Computed values

Calculations on Na5AuO4 in C2/m with r²SCAN yield an rms vibrational amplitude of sodium along a single axis at T = 298 K of 0.115 Å, an rms vibrational amplitude of gold along a single axis at T = 298 K of 0.080 Å and an rms vibrational amplitude of oxygen along a single axis at T = 298 K of 0.100 Å.
Calculations on ScCoGe in Pnma with r²SCAN yield an rms vibrational amplitude of scandium along a single axis at T = 298 K of 0.075 Å, an rms vibrational amplitude of cobalt along a single axis at T = 298 K of 0.071 Å and an rms vibrational amplitude of germanium along a single axis at T = 298 K of 0.069 Å.
With r²SCAN, we obtain for Ba3TiIr2O9 in P63/mmc an rms vibrational amplitude of barium along a single axis at T = 298 K of 0.080 Å, an rms vibrational amplitude of titanium along a single axis at T = 298 K of 0.066 Å, an rms vibrational amplitude of iridium along a single axis at T = 298 K of 0.053 Å and an rms vibrational amplitude of oxygen along a single axis at T = 298 K of 0.083 Å.
Calculations on SrVSeO6 in P-31c with r²SCAN yield an rms vibrational amplitude of strontium along a single axis at T = 298 K of 0.091 Å, an rms vibrational amplitude of vanadium along a single axis at T = 298 K of 0.077 Å, an rms vibrational amplitude of selenium along a single axis at T = 298 K of 0.071 Å and an rms vibrational amplitude of oxygen along a single axis at T = 298 K of 0.090 Å.
With r²SCAN, we obtain for Sr3Lu4O9 in R3 an rms vibrational amplitude of strontium along a single axis at T = 298 K of 0.090 Å, an rms vibrational amplitude of lutetium along a single axis at T = 298 K of 0.066 Å and an rms vibrational amplitude of oxygen along a single axis at T = 298 K of 0.091 Å.
With r²SCAN, we obtain for Pb(OH)Br in Pnma an rms vibrational amplitude of lead along a single axis at T = 298 K of 0.146 Å, an rms vibrational amplitude of oxygen along a single axis at T = 298 K of 0.133 Å, an rms vibrational amplitude of hydrogen along a single axis at T = 298 K of 0.223 Å and an rms vibrational amplitude of bromine along a single axis at T = 298 K of 0.148 Å.
Calculations on rhombohedral CrI3 with r²SCAN+U+rVV10 yield an rms vibrational amplitude of chromium along a single axis at T = 298 K of 0.113 Å and an rms vibrational amplitude of iodine along a single axis at T = 298 K of 0.129 Å.
Calculations on t-LaNbO4 with r²SCAN yield an rms vibrational amplitude of lanthanum along a single axis at T = 298 K of 0.080 Å, an rms vibrational amplitude of niobium along a single axis at T = 298 K of 0.088 Å and an rms vibrational amplitude of oxygen along a single axis at T = 298 K of 0.109 Å.